Calculated properties

With harmonic transition-state theory on rev-vdW-DF2, we obtain for *MoHOCl3 + *H → *MoOCl3 + *H2 on Mo(110) (remark: this method missed its lab check on barriers; only an estimate, as no saddle converged) a log10(kf/s⁻¹) at 200 °C, per site at unit coverages of 4.4, a log10(kf/s⁻¹) at 300 °C, per site at unit coverages of 6.2, a log10(kf/s⁻¹) at 400 °C, per site at unit coverages of 7.5 and a log10 of the reverse reaction rate per site in s⁻¹ at unit coverages and 300 °C of 9.9. With harmonic transition-state theory on r2SCAN+rVV10//rev-vdW-DF2, we obtain for *HCN → *CN + *H over Ru(10-11) (remark: the same calculation in rev-vdW-DF2 missed its lab check on barriers) a decadic logarithm of the forward rate coefficient in s⁻¹ at 200 °C of 9.7, a decadic logarithm of the forward rate coefficient in s⁻¹ at 300 °C of 10.3, a decadic logarithm of the forward rate coefficient in s⁻¹ at 400 °C of 10.8, a log10 of the reverse reaction rate per site in s⁻¹ at unit coverages and 300 °C of 5.0 and a log10 of the reactive sticking probability at 300 °C of 0.0.